Computed values

Calculations on YRh₃P (I4mm, tetragonal) with r2SCAN meta-GGA yield a density of 8.71 g cm⁻³, an energy above the convex hull of competing phases of 15 meV/atom, a cohesive energy E_c of 5.74 eV atom⁻¹ and a DOS at the Fermi level of 0.42 per eV per atom.
Calculations on CrTiO₄(SO₄) (P1, triclinic) with r2SCAN+U yield a density of 2.66 g cm⁻³ and an energy above the convex hull of competing phases of 37 meV/atom.
With r2SCAN meta-GGA, we obtain for Ca₂AlSi₃ (Imm2, orthorhombic) a density of 2.52 g cm⁻³, an energy above the convex hull of competing phases of 39 meV/atom, a cohesive energy E_c of 4.05 eV atom⁻¹ and a DOS at the Fermi level of 0.29 per eV per atom.
Calculations on CoNbO₄ (I4₁md, tetragonal) with r2SCAN+rVV10 yield a density of 5.89 g cm⁻³, an energy above the convex hull of competing phases of 66 meV/atom and a cohesive energy E_c of 6.08 eV atom⁻¹.
Calculations on SrPtO₃ (P6₃mc, hexagonal) with r2SCAN meta-GGA yield a density of 7.57 g cm⁻³, an energy above the convex hull of competing phases of 67 meV/atom and a cohesive energy E_c of 4.85 eV atom⁻¹.
Experimentally, Ba3ZnTa2O9 (P-3m1) has a density of 7.944 g/cm³ (hexagonal perovskite, ceramic, X-ray density). Calculations on 1:2 ordered perovskite Ba₃ZnTa₂O₉ with r2SCAN+rVV10 yield a density of 8.00 g cm⁻³, an energy above the convex hull of competing phases of -53 meV/atom and a cohesive energy E_c of 6.56 eV atom⁻¹.
In experiments on NaVO3 (C2/c), the density is 2.91 g/cm³ (α, monoclinic, single crystal, directly measured). Calculations on α-NaVO₃ (C2/c, monoclinic) with r2SCAN+rVV10 yield a density of 3.01 g cm⁻³, an energy above the convex hull of competing phases of -38 meV/atom and a cohesive energy E_c of 5.44 eV atom⁻¹.
With r2SCAN meta-GGA, we obtain for spinel MgCo₂O₄ a density of 5.19 g cm⁻³, an energy above the convex hull of competing phases of -32 meV/atom and a cohesive energy E_c of 5.06 eV atom⁻¹.
With r2SCAN+rVV10, we obtain for BaCdSbP (I4/mmm, tetragonal) a density of 5.95 g cm⁻³, an energy above the convex hull of competing phases of 34 meV/atom and a cohesive energy E_c of 3.26 eV atom⁻¹.
With r2SCAN meta-GGA, we obtain for In₂Ta₃Cl₉ (C2/m, monoclinic) a density of 4.95 g cm⁻³, an energy above the convex hull of competing phases of -9 meV/atom and a cohesive energy E_c of 4.26 eV atom⁻¹.
With r2SCAN+rVV10, we obtain for KCu₂VS₄ (Ama2, orthorhombic) a density of 3.35 g cm⁻³, an energy above the convex hull of competing phases of -6 meV/atom and a cohesive energy E_c of 4.26 eV atom⁻¹.
With r2SCAN meta-GGA, we obtain for YCu₄P₂ (P4₂/mnm, tetragonal) a density of 6.85 g cm⁻³, an energy above the convex hull of competing phases of -7 meV/atom, a cohesive energy E_c of 4.39 eV atom⁻¹ and a DOS at the Fermi level of 0.23 per eV per atom.
Calculations on SrV₂(P₂O₇)₂ (P1̄, triclinic) with r2SCAN+U yield a density of 3.44 g cm⁻³ and an energy above the convex hull of competing phases of -20 meV/atom.
With r2SCAN meta-GGA, we obtain for Zn₂PbGeAs₄ (I4̄, tetragonal) a density of 6.01 g cm⁻³, an energy above the convex hull of competing phases of 40 meV/atom and a cohesive energy E_c of 2.81 eV atom⁻¹.
Measurements on IrTe2 (P-3m1) find a density of 10.3 g/cm³ (X-ray density). Calculations on 1T-IrTe₂ with r2SCAN+D4 yield a density of 10.14 g cm⁻³, an energy above the convex hull of competing phases of 38 meV/atom and a DOS at the Fermi level of 0.57 per eV per atom.
Experimentally, BaGe4O9 (hexagonal) has a density of 5.09 g/cm³. With r2SCAN meta-GGA, we obtain for BaGe₄O₉ (P321, trigonal) a density of 5.10 g cm⁻³, an energy above the convex hull of competing phases of -35 meV/atom and a cohesive energy E_c of 5.18 eV atom⁻¹.
Calculations on Cu₂MgSiSeS₃ (Cm, monoclinic) with r2SCAN meta-GGA yield a density of 3.80 g cm⁻³, an energy above the convex hull of competing phases of 15 meV/atom and a cohesive energy E_c of 3.99 eV atom⁻¹.
Calculations on Sr12Fe8O27 (P-1) with r2SCAN+U yield a density of 5.32 g cm⁻³, an energy above the convex hull of competing phases of -1 meV/atom and a DOS at the Fermi level of 0.08 per eV per atom.
Calculations on Ca₃SnTe₄ (P4/mmm, tetragonal) with r2SCAN meta-GGA yield a density of 4.77 g cm⁻³, an energy above the convex hull of competing phases of 11 meV/atom and a cohesive energy E_c of 3.82 eV atom⁻¹.
With r2SCAN meta-GGA, we obtain for Bi₂O₂(SO₄) (C2/c, monoclinic) a density of 7.68 g cm⁻³, an energy above the convex hull of competing phases of -44 meV/atom and a cohesive energy E_c of 4.21 eV atom⁻¹.
Calculations on BaMnTeO₆ (P312, trigonal) with r2SCAN meta-GGA yield a density of 5.25 g cm⁻³, an energy above the convex hull of competing phases of -68 meV/atom and a cohesive energy E_c of 4.76 eV atom⁻¹.
With r2SCAN meta-GGA, we obtain for CdBe₃S₄ (R3m, rhombohedral) a density of 3.30 g cm⁻³, an energy above the convex hull of competing phases of 114 meV/atom and a cohesive energy E_c of 4.04 eV atom⁻¹.
Calculations on Sc2Mo (I4/mmm) with r2SCAN meta-GGA yield a density of 4.90 g cm⁻³, a cohesive energy E_c of 4.36 eV atom⁻¹ and a DOS at the Fermi level of 1.259 per eV per atom.
Calculations on La3Ni2Ga3 (C2/m) with r2SCAN meta-GGA yield a density of 6.92 g cm⁻³, an energy above the convex hull of competing phases of 45 meV/atom, a cohesive energy E_c of 4.29 eV atom⁻¹ and a DOS at the Fermi level of 0.69 per eV per atom.
With r2SCAN+U, we obtain for RbCrV₂O₇ (P2/c, monoclinic) a density of 4.23 g cm⁻³ and an energy above the convex hull of competing phases of 4 meV/atom.
Calculations on BiSe₂ (C2/m, monoclinic) with r2SCAN+rVV10 yield a density of 7.27 g cm⁻³, an energy above the convex hull of competing phases of 16 meV/atom and a cohesive energy E_c of 2.98 eV atom⁻¹.
With DFT (PBEsol), we obtain for AlNb₃N₄ (Pm3̄m, cubic) a density of 7.34 g cm⁻³, an energy above the convex hull of competing phases of 363 meV/atom and a DOS at the Fermi level of 0.50 per eV per atom.
Calculations on Ca2LaN (P4/nmm) with r2SCAN meta-GGA yield a density of 3.31 g cm⁻³, an energy above the convex hull of competing phases of 38 meV/atom, a cohesive energy E_c of 3.95 eV atom⁻¹ and a DOS at the Fermi level of 0.59 per eV per atom.
With r2SCAN meta-GGA, we obtain for ScMoSi (P6̄2m, hexagonal) a density of 5.56 g cm⁻³, an energy above the convex hull of competing phases of 148 meV/atom, a cohesive energy E_c of 5.29 eV atom⁻¹ and a DOS at the Fermi level of 0.57 per eV per atom.
With r2SCAN meta-GGA, we obtain for HfZrSb (Pnma) a density of 9.72 g cm⁻³, an energy above the convex hull of competing phases of 3 meV/atom, a cohesive energy E_c of 5.51 eV atom⁻¹ and a DOS at the Fermi level of 0.75 per eV per atom.
In the lab, Li (bcc, Im-3m) shows a density of 0.53 g/cm³ (293 K). In the lab, Li (phase not stated) shows a cohesive energy of 161 kJ/mol (standard atomization enthalpy). With r2SCAN meta-GGA, we obtain for 9R Li (R3̄m, rhombohedral) a density of 0.55 g cm⁻³, an energy above the convex hull of competing phases of 0 meV/atom, a cohesive energy E_c of 1.58 eV atom⁻¹ and a DOS at the Fermi level of 0.46 per eV per atom.
Calculations on ScZr₂In (P4/mmm, tetragonal) with r2SCAN+rVV10 yield a density of 6.40 g cm⁻³, an energy above the convex hull of competing phases of 40 meV/atom, a cohesive energy E_c of 5.00 eV atom⁻¹ and a DOS at the Fermi level of 0.89 per eV per atom.